Calculated properties

HSE06 ΔSCF run on Ga-terminated GaSb(001)/Al2O3 heterostructure, Al atom (bonded to 4 O at 1.71 to 1.81 Å; 1.9 Å into the amorphous Al2O3 from the interface) in a stack (remark: atoms' shifts narrowly missed their lab check; one small model of the interface; the frozen core made Al's shifts 12% off in test molecules) finished: core-level Al 2p binding-energy shift (relative to the mean line inside the amorphous Al2O3) = -0.72 eV
r2SCAN ΔSCF run on w-AlN, defect pair of a nitrogen vacancy and an aluminum vacancy, charge 0, atom: Al with 3 N at 1.80 to 1.82 Å, 2.3 Å from the defect (remark: such values missed their lab check, which had only other elements; less sure, as charge may have moved towards the hole) finished: core-level Al 2p binding-energy shift (relative to the perfect crystal) = 1.01 eV, final-state (screening) part of the Al 2p shift (relative to the perfect crystal) = -0.08 eV
r2SCAN ΔSCF run on rutile SnO2 (P4_2/mnm, no. 136), defect pair of antimony replacing tin and aluminum replacing tin, charge 0, atom: Al with 6 O at 1.93 to 2.02 Å, part of the defect (remark: such values missed their lab check, which had only other elements) finished: core-level Al 2p binding-energy shift (relative to Al on Sn's site at charge -1) = 0.56 eV, initial-state part of the Al 2p shift (relative to Al on Sn's site at charge -1) = 0.56 eV, final-state (screening) part of the Al 2p shift (relative to Al on Sn's site at charge -1) = 0.00 eV
HSE06 ΔSCF on r2SCAN geometries run on wurtzite GaN, defect pair of a fluorine interstitial and aluminum replacing gallium, charge -1, atom: Al with 1 F at 1.81 Å and 4 N at 1.95 to 1.97 Å, part of the defect (remark: such values missed their lab check, which had only other elements) finished: core-level Al 2p binding-energy shift (relative to Al on Ga's site at charge 0) = -0.27 eV
r2SCAN ΔSCF on HSE06 geometries run on Al2O3 on (0001) Al0.25Ga0.75N, Al atom (bonded to 3 O at 1.75 to 1.85 Å and 1 Al at 2.66 Å; 1.7 Å from the defect's centre; 4.6 Å into the amorphous Al2O3 from the interface at the Ga face (0001) of Al0.25Ga0.75N) at an O vacancy (charge 0; 4.8 Å into the amorphous Al2O3 from the interface at the Ga face (0001) of Al0.25Ga0.75N) in a stack (remark: atoms' shifts narrowly missed their lab check; one small model of the interface; the glass has partly ordered; atoms move off their sites; the frozen core made Al's shifts 12% off in test molecules) finished: core-level Al 2p binding-energy shift (relative to the same atom without the defect) = -1.05 eV
r2SCAN ΔSCF on HSE06 geometries run on amorphous Al2O3 on amorphous In3GaZn2O8, Al atom (bonded to 4 O at 1.77 to 1.91 Å and 1 N at 1.99 Å; bonded to the added N; 5.1 Å into the amorphous Al2O3 from the interface) at an O vacancy with added N (charge -1; 5.3 Å into the amorphous Al2O3 from the interface) in a stack (remark: atoms' shifts narrowly missed their lab check; one small model of the interface; the frozen core made Al's shifts 12% off in test molecules) finished: core-level Al 2p binding-energy shift (relative to the mean line inside the amorphous Al2O3 without the defect) = -1.12 eV
PBEsol ΔSCF on r2SCAN geometries run on alpha-Al2O3, defect pair of a hydrogen interstitial and lanthanum replacing aluminum, charge -1, atom: Al with 6 O at 1.74 to 2.14 Å, 3.4 Å from the defect (remark: such values missed their lab check, which had only other elements) finished: core-level Al 2p binding-energy shift (relative to the perfect crystal) = -0.67 eV
HSE06 ΔSCF run on Al2O3-covered 4H-SiC(0001), Al atom (bonded to 5 O at 1.79 to 2.15 Å; 2.0 Å into the amorphous Al2O3 from the interface at the Si face (0001) of 4H-SiC) in a stack (remark: atoms' shifts narrowly missed their lab check; one small model of the interface; the frozen core made Al's shifts 12% off in test molecules) finished: core-level Al 2p binding-energy shift (relative to the mean line inside the amorphous Al2O3) = -0.64 eV
r2SCAN ΔSCF run on monoclinic InGaZnO4 (P2/m, no. 10), defect pair of interstitial oxygen and aluminum replacing gallium, Ga and Zn ordered in rows, charge -2, atom: Al with 5 O at 1.74 to 2.12 Å, part of the defect (remark: such values missed their lab check, which had only other elements) finished: core-level Al 2p binding-energy shift (relative to Al on Ga's site at charge 0) = -0.98 eV, initial-state part of the Al 2p shift (relative to Al on Ga's site at charge 0) = -0.98 eV, final-state (screening) part of the Al 2p shift (relative to Al on Ga's site at charge 0) = 0.00 eV
HSE06 ΔSCF run on Al0.25Ga0.75N/GaN(0001) with the Al0.25Ga0.75N coherently strained to the substrate, Al atom (bonded to 3 N at 1.85 Å; 2.1 Å from the defect's centre; 1.2 Å into the Al0.25Ga0.75N from the interface at the N face (000-1) of GaN) at an N vacancy (charge +1; 0.9 Å into the GaN from the interface at the N face (000-1) of GaN) in a stack (remark: atoms' shifts narrowly missed their lab check; one small model of the interface; the alloy is an ordered stand-in; the frozen core made Al's shifts 12% off in test molecules) finished: core-level Al 2p binding-energy shift (relative to the mean line inside the Al0.25Ga0.75N without the defect) = 0.86 eV
HSE06 ΔSCF run on Si3N4 on the polar faces of Al0.25Ga0.75N, Al atom (bonded to 1 H at 1.60 Å and 3 N at 1.91 to 1.92 Å; 0.7 Å into the Al0.25Ga0.75N from the interface at the metal face (0001) of Al0.25Ga0.75N) in a stack (remark: atoms' shifts narrowly missed their lab check; one small model of the interface; the frozen core made Al's shifts 12% off in test molecules) finished: core-level Al 2p binding-energy shift (relative to the mean line inside the Al0.25Ga0.75N) = -0.28 eV
r2SCAN ΔSCF on HSE06 geometries run on amorphous SiO2 capped with amorphous Al2O3, Al atom (bonded to 1 H at 1.62 Å and 3 O at 1.71 to 1.81 Å; bonded to the added H; at the interface) at interstitial H (charge -1; 0.3 Å into the amorphous SiO2 from the interface) in a stack (remark: atoms' shifts narrowly missed their lab check; one small model of the interface; includes a wider rearrangement of the stack; atoms move off their sites; the frozen core made Al's shifts 12% off in test molecules) finished: core-level Al 2p binding-energy shift (relative to the mean line inside the amorphous Al2O3 without the defect) = -1.01 eV
LAK ΔSCF on r2SCAN geometries run on Ti3AlC(001)/a-HfO2/Ti3AlC(001) stack, Al atom (bonded to 7 Ti at 2.68 to 2.92 Å and 1 Hf at 2.75 Å; 3.8 Å from the defect's centre; 0.3 Å into the electrode from the electrode's outer plane) at Si on Hf's site (3.2 Å into the amorphous HfO2 from the electrode's outer plane) in a stack (remark: atoms' shifts narrowly missed their lab check; one small model of the interface; the stack's own moments are left out; the frozen core made Al's shifts 12% off in test molecules) finished: core-level Al 2p binding-energy shift (relative to the same atom without the defect) = -0.15 eV
PBEsol ΔSCF on HSE06 geometries run on Al2O3 on (0001) GaN, Al atom (bonded to 4 O at 1.73 to 1.81 Å; 1.8 Å from the defect's centre; 1.5 Å into the amorphous Al2O3 from the interface at the Ga face (0001) of GaN) at an O vacancy (charge +2; 2.7 Å into the amorphous Al2O3 from the interface at the Ga face (0001) of GaN) in a stack (remark: atoms' shifts narrowly missed their lab check; one small model of the interface; the glass has partly ordered; includes a wider rearrangement of the stack; atoms move off their sites; the frozen core made Al's shifts 12% off in test molecules) finished: core-level Al 2p binding-energy shift (relative to the mean line inside the amorphous Al2O3 without the defect) = -0.09 eV, initial-state part of the Al 2p shift (relative to the mean line inside the amorphous Al2O3 without the defect) = 0.03 eV, final-state (screening) part of the Al 2p shift (relative to the mean line inside the amorphous Al2O3 without the defect) = -0.12 eV
PBEsol ΔSCF on r2SCAN geometries run on B3 AlAs, hydrogen interstitial, charge -1, atom: Al with 1 H at 1.86 Å and 4 As at 2.44 to 2.70 Å, 1.9 Å from the defect (remark: such values missed their lab check, which had only other elements) finished: core-level Al 2p binding-energy shift (relative to the perfect crystal) = -0.43 eV
PBEsol ΔSCF on HSE06 geometries run on In-terminated InAs(001)/Al2O3 heterostructure, Al atom (bonded to 4 O at 1.69 to 1.85 Å; 1.8 Å into the amorphous Al2O3 from the interface) in a stack (remark: atoms' shifts narrowly missed their lab check; one small model of the interface; the frozen core made Al's shifts 12% off in test molecules) finished: core-level Al 2p binding-energy shift (relative to the mean line inside the amorphous Al2O3) = -0.20 eV, initial-state part of the Al 2p shift (relative to the mean line inside the amorphous Al2O3) = -0.02 eV, final-state (screening) part of the Al 2p shift (relative to the mean line inside the amorphous Al2O3) = -0.18 eV
LAK ΔSCF on r2SCAN geometries run on amorphous Al2O3 between TiN(001) electrodes with 5.2 more O per nm², added Al atom (bonded to 5 O at 1.84 to 2.02 Å and 1 N at 2.04 Å; 2.0 Å into the amorphous Al2O3 from the electrode's outer plane) at Al on Ti's site (2.0 Å into the amorphous Al2O3 from the electrode's outer plane) in a stack (remark: atoms' shifts narrowly missed their lab check; one small model of the interface; the stack has a lower, rebuilt form; includes a wider rearrangement of the stack; atoms move off their sites; the shift's zero is unsure by a few tenths of an eV; the frozen core made Al's shifts 12% off in test molecules) finished: core-level Al 2p binding-energy shift (relative to the mean line 3 to 5.5 Å from the metal in the amorphous Al2O3 without the defect) = 0.07 eV
r2SCAN ΔSCF run on Mo(110)/a-Al2O3/Mo(110) stack with 6.2 extra O atoms per nm², Al atom (bonded to 6 O at 1.87 to 2.09 Å; bonded to the added O; 3.3 Å into the amorphous Al2O3 from the electrode's outer plane) at interstitial O (3.5 Å into the amorphous Al2O3 from the electrode's outer plane) in a stack (remark: atoms' shifts narrowly missed their lab check; one small model of the interface; the stack has a lower, rebuilt form; includes a wider rearrangement of the stack; the frozen core made Al's shifts 12% off in test molecules) finished: core-level Al 2p binding-energy shift (relative to the same atom without the defect) = -0.31 eV
r2SCAN ΔSCF on HSE06+D3(BJ) geometries run on amorphous Al2O3/monolayer WSe2 stack, Al atom (bonded to 6 O at 1.84 to 2.04 Å; 6.1 Å into the amorphous Al2O3 from the interface) in a stack (remark: atoms' shifts narrowly missed their lab check; one small model of the interface; the frozen core made Al's shifts 12% off in test molecules) finished: core-level Al 2p binding-energy shift (relative to the mean line inside the amorphous Al2O3) = -0.28 eV
r2SCAN ΔSCF run on diamond cubic Si (Fd-3m), Al on Si's site next to Zn on Si's site, charge -1, atom: Al with 3 Si at 2.41 Å and 1 Zn at 2.75 Å, part of the defect (remark: such values missed their lab check, which had only other elements; one k-point can split like atoms by about 0.3 eV; less sure, as charge may have moved towards the hole) finished: core-level Al 2p binding-energy shift (relative to Al on Si's site at charge -1) = 0.87 eV, final-state (screening) part of the Al 2p shift (relative to Al on Si's site at charge -1) = -0.17 eV
HSE06 ΔSCF run on amorphous Al2O3 capped with amorphous ZrO2, Al atom (bonded to 1 H at 1.71 Å and 5 O at 1.82 to 1.92 Å; bonded to the added H; 0.1 Å into the amorphous Al2O3 from the interface) at interstitial H (charge -1; 0.3 Å into the amorphous ZrO2 from the interface) in a stack (remark: atoms' shifts narrowly missed their lab check; one small model of the interface; the frozen core made Al's shifts 12% off in test molecules) finished: core-level Al 2p binding-energy shift (relative to the same atom without the defect) = -0.64 eV
r2SCAN ΔSCF run on HfZrO4 (Pc), Al on Hf's site next to Al on Zr's site, polar orthorhombic phase, Hf and Zr in alternate (001) planes, charge -2, atom: Al with 6 O at 1.88 to 2.16 Å, part of the defect (remark: such values missed their lab check, which had only other elements) finished: core-level Al 2p binding-energy shift (relative to Al on Hf's site at charge -1) = -0.42 eV, initial-state part of the Al 2p shift (relative to Al on Hf's site at charge -1) = -0.45 eV, final-state (screening) part of the Al 2p shift (relative to Al on Hf's site at charge -1) = 0.03 eV
r2SCAN ΔSCF on HSE06 geometries run on Al2O3 on In0.5Ga0.5As(001) with cation termination, Al atom (bonded to 5 O at 1.79 to 1.91 Å; 5.5 Å into the amorphous Al2O3 from the interface) in a stack (remark: atoms' shifts narrowly missed their lab check; one small model of the interface; the alloy is an ordered stand-in; the frozen core made Al's shifts 12% off in test molecules) finished: core-level Al 2p binding-energy shift (relative to the mean line inside the amorphous Al2O3) = 0.00 eV
r2SCAN ΔSCF run on zincite (ZnO), defect pair of lithium replacing zinc and aluminum replacing zinc, charge 0, atom: Al with 4 O at 1.76 to 1.80 Å, part of the defect (remark: such values missed their lab check, which had only other elements) finished: core-level Al 2p binding-energy shift (relative to Al on Zn's site at charge +1) = -0.53 eV, initial-state part of the Al 2p shift (relative to Al on Zn's site at charge +1) = -0.55 eV, final-state (screening) part of the Al 2p shift (relative to Al on Zn's site at charge +1) = 0.02 eV
r2SCAN ΔSCF run on Ru(0001)/a-Al2O3/Ru(0001), Al atom (bonded to 5 O at 1.77 to 1.98 Å; 3.7 Å into the amorphous Al2O3 from the electrode's outer plane) in a stack (remark: atoms' shifts narrowly missed their lab check; one small model of the interface; the stack has a lower, rebuilt form; the shift's zero is unsure by a few tenths of an eV; the frozen core made Al's shifts 12% off in test molecules) finished: core-level Al 2p binding-energy shift (relative to the mean line 3 to 5.5 Å from the metal in the amorphous Al2O3) = -0.11 eV
PBEsol ΔSCF on HSE06 geometries run on amorphous Al2O3 capped with amorphous HfO2, Al atom (bonded to 5 O at 1.79 to 2.19 Å; 1.7 Å from the defect's centre; 2.0 Å into the amorphous Al2O3 from the interface) at an O vacancy (charge +2; 0.3 Å into the amorphous Al2O3 from the interface) in a stack (remark: atoms' shifts narrowly missed their lab check; one small model of the interface; includes a wider rearrangement of the stack; atoms move off their sites; the defect has rebonded away from its first site; the frozen core made Al's shifts 12% off in test molecules) finished: core-level Al 2p binding-energy shift (relative to the mean line inside the amorphous Al2O3 without the defect) = 0.57 eV, initial-state part of the Al 2p shift (relative to the mean line inside the amorphous Al2O3 without the defect) = 0.69 eV, final-state (screening) part of the Al 2p shift (relative to the mean line inside the amorphous Al2O3 without the defect) = -0.12 eV
r2SCAN ΔSCF run on sinoite (Si2N2O), defect pair of an oxygen vacancy and aluminum replacing silicon, charge +1, atom: Al with 3 N at 1.75 to 1.76 Å, part of the defect (remark: such values missed their lab check, which had only other elements) finished: core-level Al 2p binding-energy shift (relative to Al on Si's site at charge -1) = 2.11 eV, initial-state part of the Al 2p shift (relative to Al on Si's site at charge -1) = 2.21 eV, final-state (screening) part of the Al 2p shift (relative to Al on Si's site at charge -1) = -0.10 eV
PBEsol ΔSCF on HSE06 geometries run on amorphous InGaZn4O7 capped with amorphous Al2O3, Al atom (bonded to 4 O at 1.81 to 2.05 Å and 1 N at 1.90 Å; bonded to the added N; 2.1 Å into the amorphous Al2O3 from the interface) at an O vacancy with added NH (charge 0; at the interface) in a stack (remark: atoms' shifts narrowly missed their lab check; one small model of the interface; includes a wider rearrangement of the stack; atoms move off their sites; the frozen core made Al's shifts 12% off in test molecules) finished: core-level Al 2p binding-energy shift (relative to the same atom without the defect) = -0.40 eV, initial-state part of the Al 2p shift (relative to the same atom without the defect) = -0.33 eV, final-state (screening) part of the Al 2p shift (relative to the same atom without the defect) = -0.07 eV
r2SCAN ΔSCF run on m-HfO2, defect pair of aluminum replacing hafnium and aluminum replacing hafnium, charge -2, atom: Al with 6 O at 1.87 to 2.21 Å, part of the defect (remark: such values missed their lab check, which had only other elements) finished: core-level Al 2p binding-energy shift (relative to Al on Hf's site at charge -1) = -0.45 eV, initial-state part of the Al 2p shift (relative to Al on Hf's site at charge -1) = -0.48 eV, final-state (screening) part of the Al 2p shift (relative to Al on Hf's site at charge -1) = 0.03 eV
HSE06 ΔSCF on r2SCAN geometries run on rhombohedral perovskite LaAlO3, nitrogen replacing oxygen, charge +3, atom: Al with 4 O at 1.72 to 1.96 Å and 1 N at 1.83 Å, 1.8 Å from the defect (remark: such values missed their lab check, which had only other elements) finished: core-level Al 2p binding-energy shift (relative to the perfect crystal) = 0.24 eV